Within r2SCAN+rVV10, the reaction Zn-O + H2O → Zn-OH + H-O of one molecule with one Zn-O bond in InGaZnO4 in the amorphous state (at one 2.05 Å bond picked for a low transition state, with the attacked Zn bonded to 4 O, and the leaving O to 2 Ga and 2 Zn at angles of 99°, 113° and 126° to the bond) (remark: barely checked against measurements; a learned potential made the glass; other bonds change too; probably about 0.2 eV too low, to judge by coupled cluster on molecules; the search is unsure in glasses with a metal) is found to have a transition-state energy (relative to the free gas and the empty glass) of -0.04 eV and an activation barrier (from the molecule's lowest state beside the bond) of 1.17 eV.
Within HSE06-D3//r2SCAN+rVV10, CF2 adsorbed on amorphous SiO2 with 4.1 OH per nm² (coverage 0.69 per nm², reacted: its C on 1 O and 1 Si, inserted into a surface bond, and in the surface 1 Si-O bond opened) (remark: the same calculation in r2SCAN+rVV10 missed its lab check; one small patch, and a learned potential made the glass; the surface is metastable, as it has a lower form; other products may be lower) is found to have a reactive adsorption energy from the gas (negative if exothermic) of -1.67 eV.
An O atom (bonded to 1 In and 3 Zn; 3.11 Å from the defect) at an O vacancy holding one H (charge -1; as H on metal; the missing O was bonded to 1 In and 3 Zn; nearest metals Zn at 1.8 Å, Zn at 2.1 Å, In at 2.2 Å, Zn at 2.4 Å and Zn at 3.3 Å) in In-Zn-O in the amorphous phase (In:Zn at. ratio 1:1) was studied in r²SCAN (remark: such values missed their lab check; a learned potential made the glass; it may ionize in a larger cell; metals trap two of the electrons, and in HSE06 such forms are almost never as stable as charge +1), where its quadrupole coupling C_Q of ¹⁷O equals -1.37 MHz and its field-gradient asymmetry η equals 0.52.
CoSi2(111) slab with Si termination and an adsorbed layer of Si atoms (1.12 nm² cell) was studied in RPBE//rev-vdW-DF2 (remark: not checked against measurements), where its mean formation energy per adsorbate (0.9 per nm², against SiH4(g) and H2(g)) equals -0.16 eV, its mean formation energy per adsorbate (16.1 per nm², against SiH4(g) and H2(g)) equals -0.09 eV and its mean formation energy per adsorbate (21.5 per nm², against SiH4(g) and H2(g)) equals 0.37 eV.
a free-standing (100)-oriented anatase TiO2 film (I41/amd, 8 cation layers thick) (2×1 cell, with 10 H2O taken up on each face per 72 Å² cell) was studied in one-shot HSE06 on r2SCAN+rVV10 orbitals and geometries (remark: this method missed its lab check; some molecules are loosely bound and turn easily; sensitive to the arrangement of H; the k-mesh can miss a band edge), where its ionisation energy (from the bulk band edge, mean of both faces) equals 7.08 eV.
Within PBEsol (partly with r2SCAN force constants) + T-matrix and Boltzmann transport, a P dopant on an O site in monoclinic Ga2O3 (threefold (two tetrahedral Ga neighbors) O site, charge -1, P relaxed off the site, no free-carrier scattering, 1e20 defects/cm³, axes b < c < a) (remark: the same calculation in r2SCAN missed its lab check on dopants that give free carriers; the defect's scattering is probably a little low) is found to have a lattice thermal conductivity at 300 K (along a) of 10.3 W/(m K), a lattice thermal conductivity at 300 K (along b) of 16.0 W/(m K) and a lattice thermal conductivity at 300 K (perpendicular to a and b) of 13.3 W/(m K).
Within r²SCAN, an O atom (bonded to 1 In, 1 Ga and 1 Zn; 2.99 Å from the defect) at interstitial H (charge +1; as a hydroxyl; nearest metals Zn at 2.5 Å, Zn at 2.6 Å, Zn at 2.6 Å, Zn at 2.9 Å and Zn at 3.0 Å) in amorphous In-Ga-Zn-O (In:Ga:Zn = 1:1:2) (remark: such values missed their lab check; a learned potential made the glass; includes a lasting rearrangement of the glass) is found to have a quadrupole coupling C_Q of ¹⁷O of 5.20 MHz and a field-gradient asymmetry η of 0.68.
Within r2SCAN + dilute-defect thermodynamics, TiSi in Pnma (0.2 at.% excess Ti) (remark: this method missed its lab check on diffusion in compounds; a lower path may exist; uses lower magnetic states in which it wasn't relaxed) is found to have an effective activation energy at 300 °C of diffusion by the Ti antisite-vacancy pair, formation plus migration (along a) of 3.09 eV.
the 3-cation-layer unsupported (110) slab of polar Pmn2_1 HfO2 (indexed on a 3.4 × 5.1 × 3.8 Å cell, bare) was studied in r2SCAN+rVV10 (remark: not checked against measurements), where its mean bond length of O bound to 2 cations (at the surface) equals 2.03 Å, its mean Bader charge of O bound to 2 cations (at the surface) equals -1.29 e, its mean bond length of O bound to 3 cations (at the surface) equals 2.14 Å, its mean Bader charge of O bound to 3 cations (at the surface) equals -1.34 e, its mean bond length of O bound to 4 cations (at the surface) equals 2.19 Å and its mean Bader charge of O bound to 4 cations (at the surface) equals -1.34 e.
Within rev-vdW-DF2//r2SCAN+rVV10, the reaction MoOCl4 → MoOCl3* + Cl* at a full inhibitor layer of ethanol (bound by EtOH → C2H5O* + ½ H2; 5.9 per nm²), less one molecule per cell, on bare Mo(110) slab (1.54 nm² cell) (remark: not checked against measurements; other bonds change too; the inhibitors move aside, over an unknown barrier; the reference layer relaxed to a lower form) is found to have a reaction energy (from the separated reactants to the adsorbed products) of -4.24 eV.
Within r2SCAN+rVV10, CHF3 adsorbed on W(110), with half a layer of O in threefold hollows (2×1) (coverage 0.88 per nm², intact) is found to have a net Bader charge on the adsorbate of -0.03 e and a work function change on adsorption of -0.01 eV.
Within r²SCAN, an interstitial N2 molecule in amorphous In-Ga-Zn oxide (In:Ga:Zn = 1:3:2) (charge 0, as an N2 molecule, with N bonded to no metal, and N bonded to no metal) (remark: a learned potential made the glass) is found to have a N-N bond length of 1.094 Å, a highest harmonic wavenumber of the defect's atoms, with the host held of 2390 cm-1 and a mean Bader charge of that N of -0.04 e.